Calculated properties

We ran r²SCAN+rVV10 on the reaction Ge2H6 → GeH2(GeH3)* + H* on amorphous HfO$_2$ surface with an OH density of 6.7 nm⁻² (in-plane cell area 1.19 nm²) (remark: one patch of a glass that a learned potential made; other bonds change too; the product is barely a minimum) and found that its length of the new Ge-O bond in the product is 1.88 Å and its length of the new H-Hf bond in the product is 1.95 Å.